Calculated properties

1. IrPb2 (Fm-3m): PET-MAD-S 1.6 (machine-learned potential) V/N 24.4 A^3/atom
2. NbAs (P-6m2): r2SCAN ab-plane ρ × λ 66.48 10⁻¹⁶ Ω m², ρλ product along [001] 37.15 10⁻¹⁶ Ω m²
3. Al3InAs2Sb2 (R3m): DD-PBE0 computed min. direct gap 0.909 eV
4. YGaK2O4 (P2/m), at the lattice parameters of K2GaInO4: HISS+SOC (remark: without LO-TO splitting) highest-frequency Γ mode without LO–TO splitting 619 cm^-1
5. PbGe2S6 (Fdd2): r2SCAN ε(0) 10.2
6. Ga3AlN2P2 (P3m1), +1.5% uniaxial strain along [11-20]: PBEsol lattice parameter along the a axis 3.498 Å, c lattice constant 11.63 Å, crystal density 4.346 g/cm^3, mean nearest-neighbour (NN) spacing 2.046 Å, smallest first-neighbour distance of phosphorus 2.259 Å, longest center-to-vertex distance in the P coordination polyhedron 2.352 Å
7. kesterite Cu2ZnGeS4 (I-4), +3% biaxial strain in the (100) plane, other dimensions held: PBEsol strain energy per atom 17.71 meV/atom, mean in-plane stress (negative in compression) 4.865 GPa
8. LaBa3 (Pmm2), at the lattice parameters of Ba3Sr: PBEsol DOS within ~0.2 eV of E_F 1.961 states/eV per atom, Drude ħω_p (rms average over x, y and z) 2.136 eV, ρ_0λ averaged over transport directions 26.15 10⁻¹⁶ Ω m²
9. Tl5CuY (P4/mmm): HSE06 DOS within ~0.2 eV of E_F 0.410 states/eV per atom, modulus of rigidity (Hill average) 11.81 GPa, modulus of elasticity (Hill average) 32.74 GPa, c11 63.70 GPa, c12 32.10 GPa, c13 42.42 GPa
10. Ag3Na3Sb2 (R-3m): r2SCAN+SOC V/N 25.8 A^3/atom
11. GaNaO2 (R-3m), (0001) in-plane biaxial strain of +3%, no out-of-plane cell relaxation: PBEsol (remark: without LO-TO splitting) highest-frequency Γ mode without LO–TO splitting 518 cm^-1
12. TaSi4GeC4 (Cm): HSE06 V/N 12.5 A^3/atom